First-principles data

Within harmonic transition-state theory on r2SCAN+rVV10//rev-vdW-DF2, the reaction CH2CHCH2* + O* → CH2CHCH* + OH* on Ir(100) (remark: the same calculation in rev-vdW-DF2 missed its lab check on barriers) is found to have a log10 of the forward rate constant in s⁻¹ at 200 °C, per site at unit coverages of 4.3, a log10 of the forward rate constant in s⁻¹ at 300 °C, per site at unit coverages of 5.7, a log10 of the forward rate constant in s⁻¹ at 400 °C, per site at unit coverages of 6.8 and a log10 k_b (s⁻¹ per site, unit coverages) at 300 °C of 0.6.
Within hybrid DFT (HSE06), a missing O atom (v_O) in theta-Al2O3 (on the O site with 3 Al neighbours at a mean 1.83 Å, net spin 0 μB at charge +2 and 1 μB at charge +1) (remark: one charge is never the lowest (negative U); one vibration describes it poorly; such values missed their lab check) is found to have a S_HR in charge state +2, from the geometry of charge state +1 of 61, a ħΩ (charge +2, +2/+1 configuration coordinate) of 37 meV, a S_HR in charge state +1, from the geometry of charge state +2 of 51, a ħΩ (charge +1, +2/+1 configuration coordinate) of 39 meV, an emission FWHM at 0 K for electron capture in charge state +2 of 0.49 eV and a luminescence band width at 0 K for capture of a hole by the defect with charge +1 of 0.62 eV.
Vacancy-mediated migration of Ni in iridium silicide (IrSi) (space group Pnma, orthorhombic) (on Si's site, paired with a vacancy of Si, axes b < a < c) was studied in PBEsol on r2SCAN geometries (remark: not checked against measurements; an upper bound; activation energies built on it missed their lab check), where its E_m along [010] equals 0.52 eV, its E_m (3D), upper bound equals 1.70 eV and its highest saddle-point energy for solute jumps, relative to the most stable solute–vacancy pair equals 0.29 eV.
Within ωB97M-V/C-PCM//B3LYP-D4, aqueous H3PO4 etching of the Ge-O bond in a Ge(GeH3)3-OGeH3 cluster modelling native germanium oxide (3 further explicit waters, etchant at 1 mol/L, associative path) (remark: this method missed its lab check) is found to have a Gibbs energy of activation at 25 °C taken as the largest increase from the reactants or any preceding minimum of 76.0 kJ/mol and a log10 of the per-bond transition state theory rate in s⁻¹ at 25 °C in 1 M etchant of -0.5.
Within PBE0-D3(BJ)//ωB97X-D3(BJ), the gas-phase protolysis Ti(CH3)2Cp2 + HCl → Ti(CH3)Cp2Cl + CH4 (remark: the same calculation in ωB97M-V missed its lab check on activation energies) is found to have a ΔH‡(298 K) relative to separated reactants on the singlet surface of -3.8 kJ/mol.
Within DFT (r2SCAN), a Ga atom (bonded to 5 O at 1.85 to 2.00 Å) in amorphous Ga2O3 (defect-free, quenched sample 5) (remark: such values missed their lab check; a learned potential made the glass) is found to have a C_Q (e²qQ/h) of ⁷¹Ga of -26.8 MHz and a quadrupole asymmetry parameter η of 0.62.
Within DFT (r2SCAN), monoclinic (P21/c) Hf0.5Zr0.5O2 with Ca on 3.12% of the cation sites and W on 3.12% of the cation sites (stress-free, one quasi-random Hf15Zr15CaWO64 cell) (remark: not checked against measurements) is found to have a shortest edge length of the pseudo-cubic unit cell of 5.139 Å, an intermediate pseudo-cubic cell parameter of 5.205 Å and a longest pseudocubic lattice parameter of 5.311 Å.
A missing Si atom adjacent to vanadium substituting for Si in 4H-SiC (in its lowest form at each charge) was studied in hybrid DFT (HSE06) (remark: the spin is unsure; not checked against measurements), where its lowest principal value of the defect elastic dipole, q = -3, Fermi energy at the valence-band maximum (expansion positive) equals 6.7 eV, its intermediate principal value of the elastic dipole tensor (positive = expansive) for charge state -3, Fermi level at the VBM equals 10.7 eV and its highest elastic dipole principal value for the defect with charge -3, Fermi level at the top of the valence band (expansion positive) equals 13.7 eV.
Within PBEsol (partly with r2SCAN force constants) + T-matrix and Boltzmann transport, interstitial Cu in monoclinic HfO2 (space group P21/c) (charge +1, no free-carrier scattering, averaged over directions) (remark: the same calculation in r2SCAN missed its lab check on dopants that give free carriers; the defect's scattering is probably a little low; the host's anharmonic force constants fit less well than usual) is found to have a critical defect density n_c for a 10% loss of lattice thermal conductivity (LTC) at 300 K of 6.8e+19 cm⁻³.
A C atom (bonded to 2 H, N and C; C-N 1.46 Å, C-C 1.53 Å; one of 2 alike) of intact adsorbed Hf(NEt2)4 on clean Mo(110) surface (coverage 0.65 per nm²) was studied in r2SCAN ΔSCF on r2SCAN+rVV10 geometries (remark: not checked against measurements; the hole is probably overscreened in this small cell; a charge-transfer final state, so the main line may lie higher), where its core-level C 1s binding-energy shift (relative to C bonded to 2 H, N and C in gaseous Hf(NEt2)4, a mean over 8 such atoms, after adding the adsorbate-free surface's work function) equals 0.13 eV and its final-state (screening) part of the C 1s shift (relative to C bonded to 2 H, N and C in gaseous Hf(NEt2)4, a mean over 8 such atoms, after adding the adsorbate-free surface's work function) equals -1.27 eV.
An O atom (bonded to 3 In and 1 Zn; 3.54 Å from the defect) at interstitial H (charge -1; as a hydroxyl; nearest metals Zn at 2.2 Å, Zn at 2.4 Å, Zn at 2.5 Å, In at 2.7 Å and In at 2.7 Å) in a-InZnO (In:Zn = 1:2) was studied in DFT (r2SCAN) (remark: such values missed their lab check; a learned potential made the glass; metals trap two of the electrons, and in HSE06 such forms are almost never as stable as charge +1; includes a lasting rearrangement of the glass; the sign means little, as η is near 1), where its oxygen-17 quadrupolar coupling C_Q equals 1.85 MHz and its quadrupole asymmetry parameter η equals 0.99.
Within HISS, P substituting for Si (P_Si) in sinoite (Si2N2O) (net spin 0 μB at charge +1 and 1 μB at charge 0) (remark: one charge is never the lowest (negative U); this method missed its lab check) is found to have a (+1/0) defect level above the top of the valence band of 6.08 eV and a (+1/0) defect level below the bottom of the conduction band of 1.35 eV.
Within DFT (r2SCAN), an extra Mo atom in amorphous Ge2As3Se5 (charge +1, Fermi level at mid-gap, mean over cells' lowest sites) (remark: not checked against measurements; a learned potential made the glass; the guest binds to a flaw of the glass in some cells) is found to have a solution energy referenced to bulk Mo of 0.70 eV and a solution energy referenced to the isolated Mo atom of -4.91 eV.
A B interstitial defect (B_i) in zincblende CdTe was studied in G0W0 from r2SCAN + r2SCAN+rVV10 relaxation energies (remark: a lower state may be missing; spin-orbit coupling matters here, and is left out; a charge may not be stable; not converged with the cell's size; not checked against measurements), where its (+1/0) defect level above the top of the valence band equals 1.74 eV and its (0/-1) defect level above the top of the valence band equals 1.71 eV.
Within ωB97X-D3(BJ), the homogeneous gas-phase protolytic reaction between PtClI(CO)2 and HI producing PtI2(CO)2 and HCl is found to have an entropy of reaction at 298 K and 1 bar of -12.5 J/(mol K) and a zero-point vibrational energy contribution to the heat of reaction of 1.8 kJ/mol.
Within DFT (r2SCAN), an In atom (bonded to 6 O; 2.97 Å from the defect) at interstitial H (charge -1; as a hydroxyl; nearest metals Ga at 2.4 Å, In at 2.6 Å, In at 2.7 Å, In at 2.8 Å and In at 2.9 Å) in amorphous In-Ga oxide (In:Ga = 3:1) (remark: not checked against measurements; a learned potential made the glass; metals trap two of the electrons, and in HSE06 such forms are almost never as stable as charge +1; includes a lasting rearrangement of the glass; without the cell's charged background, about 0.2 eV higher per unit of positive charge; with the core hole its sign may differ) is found to have an initial-state ΔBE(In 1s) vs. the In mean in the defect-free film of -0.15 eV and an initial-state In 1s core-level binding energy shift relative to the same atom in the defect-free structure of 0.14 eV.
Within DD-PBE0 on HSE06 geometries, Ir substituting for Ti (Ir_Ti) in tetragonal SrTiO3 (space group I4/mcm, tetragonal) (charge 0, spin 1/2, about C1 symmetry) (remark: some of the distortion may be the host's own) is found to have an integrated spin density summed over all Ir sites of 0.62 electrons, an integrated spin density summed over all O sites of 0.37 electrons, an integrated spin density summed over all Sr sites of 0.00 electrons and an integrated spin density summed over all Ti sites of 0.00 electrons.
SiH3SiH2SiH2 at Si-terminated MoSi2(112) (tetragonal polymorph) precovered by 4.0 N(CH3)2 per nm² (1.24 nm² cell) was studied in RPBE//rev-vdW-DF2 (remark: the same calculation in rev-vdW-DF2 missed its lab check on clean surfaces), where its formation energy with SiH4(g) and H2(g) as reference states equals 0.87 eV and its change in adsorption energy relative to the clean surface (positive = weaker binding) equals 1.06 eV.
Within RPBE//rev-vdW-DF2, the reaction SiHCl3* → SiHCl2* + Cl* on Si-terminated NbSi2(10-12) precovered with 16.3 F per nm² (1.53 nm² cell) (remark: not checked against measurements; the surface itself rearranges; the layer rearranges into a higher form than its reference, and a lower one may exist; an adsorbed state may be short-lived; the layer has a lower arrangement that the search missed; may include a further rebuilding of the surface) is found to have a reaction energy relative to isolated adsorbed species, without coadsorbate interactions of 2.40 eV.
the aqueous cleavage of the Si-F bond of Si(SiH3)3-F (a cluster model of silicon after a halogen's etch) by water (4 further explicit waters, in pure water, associative path) was studied in PBE0-D3(BJ)/SMD//B3LYP-D4 (remark: this method missed its lab check; no saddle was found, so a constrained structure stands in for it), where its Gibbs free energy of the first transition state (Si-O bond formation) relative to the separated reactants at 25 °C equals 43.5 kJ/mol.
An Al atom (bonded to 4 O at 1.78 to 1.89 Å; 1.9 Å from the defect's centre; 2.9 Å into the amorphous Al2O3 from the interface) at an O vacancy (charge 0; 3.3 Å into the amorphous Al2O3 from the interface) in a stack of amorphous Al2O3 on amorphous In3GaZn2O8 was studied in hybrid DFT (HSE06) (remark: one small model of the interface), where its q_Al (IAO, ground state) equals 1.09 e.
Within PBEsol on HSE06 geometries, a vacancy–Y defect pair (v_Al–Y_Al) in wurtzite AlN (space group P6_3mc, hexagonal) (charge -1, spin 1, about Cs symmetry, nucleus: N with 4 Al at 1.88 to 1.89 Å, 2.89 Å from the atom with the most spin, mean of 2 alike) is found to have a ¹⁴N isotropic hyperfine coupling constant of 1.17 MHz, a ¹⁴N anisotropic hyperfine constant b (A∥ = a + 2b) of 1.10 MHz, a ¹⁴N NQCC of -0.04 MHz and a spin density integrated over the atom's Voronoi cell of 0.039 electrons.
Within hybrid DFT (HSE06), C_Si near the SiO2/4H-SiC polar-face interfaces (model 3) (0.8 Å into the 4H-SiC from interface 1, the Si face, (0001), of 4H-SiC against SiO2, at a site bonded to 3 C + 1 O) (remark: one site in one model; its rebonding leaves an atom further out short of a bond; this method missed its lab check) is found to have a position of the +2/0 charge transition level relative to the valence-band maximum of 4H-SiC of 0.11 eV, a +2/0 transition level below the CBM of 4H-SiC of 3.02 eV, a (+2/0) charge transition level above the a-SiO2 VBM of 2.63 eV and an E_c − E(+2/0), amorphous SiO2 of 4.84 eV.
An O atom (bonded to 2 In, 1 Ga and 1 Zn; 2.68 Å from the defect) at an O vacancy (charge 0; the missing O was bonded to 3 In and 1 Ga; nearest metals In at 1.5 Å, Ga at 1.8 Å, In at 2.3 Å, In at 2.4 Å and Zn at 3.0 Å) in amorphous In-Ga-Zn oxide (In:Ga:Zn = 3:1:2) was studied in LAK on r2SCAN geometries (remark: such values missed their lab check; a learned potential made the glass; it may ionize in a larger cell), where its oxygen-17 quadrupolar coupling C_Q equals -4.14 MHz.